First-principles data

| Crystal | Symmetry | System | Theory | Remark | Result |
|---|---|---|---|---|---|
| tetragonal Ca₄As₂Se | I-42d | (100) surface | r2SCAN | - | surface energy σ 0.7 J/m² |
| rhombohedral double perovskite Ba₂BiSbO₆ | - | - | HSE06 | - | computed smallest valence-to-conduction band separation at the same k-point 3.98 eV; bandgap calculated with spin–orbit coupling (SOC) 2.58 eV |
| low-pressure Mg₃BN₃ | - | neutral Mg monovacancy (V_Mg), μ_Mg at the Mg-rich limit | r2SCAN | - | ΔEf 5.1 eV |
| orthorhombic zirconium zinc oxide (Zr₃ZnO) | Cmcm | - | r2SCAN | - | calculated density 6.96 g/cm³; E_compound − E_competing phases -12 meV/atom; atomisation energy per atom 5.61 eV atom⁻¹; total density of states (TDOS) at EF 0.63 per eV per atom |
| tetragonal potassium niobium oxide (KNb₄O₆) | P4/mmm | (001) surface | r2SCAN | - | E_vac − EF 2.0 eV |
| tetragonal hafnium zirconium oxide (Hf₇ZrO₁₆) | I-4m2 | interstitial H atom (Hᵢ) | derived from the study of a defect (r²SCAN, against HSE06's band edges), and from the study of self-trapping (r²SCAN, with the carrier's self-interaction removed) | - | energy to replace an electron hole with H⁺ -0.92 eV |
| ZrMoSb4 | Cm | (001) surface, sites: 1 | RPA, on RPBE's structures | - | H adsorption energy (RPA) -0.11 eV; ΔE_ads of CO at the RPA level -0.95 eV; atomic hydrogen adsorption energy minus CO adsorption energy within the random-phase approximation (RPA) 0.85 eV |
| Ag8In3 | C2/m | (31-2) surface | r2SCAN | - | surface energy σ 0.7 J/m² |
| tetragonal iron palladium arsenide (FePd₅As) | P4/mmm | - | r2SCAN | - | net magnetization 0.0 μB/atom |
| Y2IrSi | Amm2 | (001) surface | r2SCAN | - | surface energy σ 1.0 J/m² |
| hexagonal zirconium tin silicide (Zr₅Sn₃Si) | P6₃/mcm | (11-20) surface | r2SCAN | - | E_vac − EF 4.0 eV |
| hexagonal intermetallic Zr₅CdBi₃ | P6₃/mcm | - | r2SCAN | - | volume per atom 23 Å^3/atom |
| HgIn2Se3 | R3m | - | HSE06 | without spin-orbit coupling | computed band-gap energy 0.1 eV |
| trigonal SnGe₂As₃ | P-3m1 | - | r²SCAN+rVV10 | - | computed band-gap energy 0.0 eV |
| tetragonal cadmium manganese tin oxide (CdMnSnO₄) | P4₁22 | - | HSE06 | - | computed band-gap energy 1.4 eV |
| Be15Ge17P32 | P-4 | no spin | HSE06 | - | calculated density 3.50 g/cm³ |